Formula, Symmetry, Case, Method, Remark, Result, experimental value
rock-salt CaS, Fm-3m, -, WC, -, orientationally averaged effective hole mass (harmonic average) 0.473 m₀, -
GaP, -, -, GLLB-SC, -, orientationally averaged effective hole mass (harmonic average) 0.240 m₀, hole mass 0.6 m_e (single value)
layered LiCoO2, R-3m, -3% biaxial strain in the (10-10) plane, GGA-PBEsol, doubtful, "orientationally averaged effective hole mass (harmonic average) 3.680 m₀; average in-plane normal stress (+ tensile, − compressive) -10.92 GPa", -
rock-salt BaTe, -, "+1.5% uniaxial strain along [110], other dimensions held", WC, -, orientationally averaged effective hole mass (harmonic average) 0.374 m₀, -
FeAs2, Pnnm, -, rSCAN, doubtful, orientationally averaged effective hole mass (harmonic average) 0.678 m₀, -
AlBN2, P-4m2, -2% biaxial strain in the (110) plane, GGA-PBEsol, -, "orientationally averaged effective hole mass (harmonic average) 0.696 m₀; polycrystalline shear modulus in the Voigt-Reuss-Hill approximation 181.2 GPa; Hill-averaged Young's modulus 450.2 GPa; E(ε) − E(0) 9.696 meV atom⁻¹; average in-plane normal stress (+ tensile, − compressive) -9.803 GPa", -
ScAlN₂, R3m, -, GGA-PBE, doubtful, orientationally averaged effective hole mass (harmonic average) 2.326 m₀, -
3C-SiC, F-43m, "+3% biaxial strain in the (110) plane, other dimensions held", revPBE+D3, -, "orientationally averaged effective hole mass (harmonic average) 0.498 m₀; E(ε) − E(0) 32.61 meV atom⁻¹; average in-plane normal stress (+ tensile, − compressive) 15.47 GPa", "unstrained SiC (3C, F-43m): hole mass 0.45 m_e"
delafossite YCuO₂, R-3m, -, GGA-PBEsol, doubtful, orientationally averaged effective hole mass (harmonic average) 1.609 m₀, -
c-BN, -, at 4 GPa, RPBE, -, orientationally averaged effective hole mass (harmonic average) 0.533 m₀, -
rutile GeO₂, P4₂/mnm, at 12 GPa, r²SCAN+D3(BJ), -, orientationally averaged effective hole mass (harmonic average) 1.242 m₀, -
zinc-blende InP, F-43m, +1.5% biaxial strain in the (001) plane, GLLB-SC, -, orientationally averaged effective hole mass (harmonic average) 0.165 m₀, unstrained InP (F-43m): hole mass 0.6 m_e (300 K)
MgZn₂Se₃, I-4m2, -, PW91, -, orientationally averaged effective hole mass (harmonic average) 0.318 m₀, -
SrS, Fm-3m, on the lattice of BaS, revTPSS, -, orientationally averaged effective hole mass (harmonic average) 0.601 m₀, -
Sc₂AlN₃, I4/mmm, +3% uniaxial strain along [001], TASK, -, orientationally averaged effective hole mass (harmonic average) 0.357 m₀, -
vacancy-ordered double perovskite Rb2SnCl6, Fm-3m, -, GGA-PBEsol, doubtful, orientationally averaged effective hole mass (harmonic average) 1.442 m₀, -